First-principles data

compound	case	method	remark	¹¹⁵In C_Q [MHz]
amorphous InGaZnO4	In atom (bonded to 6 O; 3.61 Å from the defect) at interstitial H (charge +1; as a hydroxyl; nearest metals Ga at 2.6 Å, In at 2.6 Å, Zn at 2.6 Å, Zn at 2.9 Å and Ga at 3.2 Å)	LAK on r2SCAN geometries	such values missed their lab check, which had only other elements; a learned potential made the glass; includes a lasting rearrangement of the glass	-171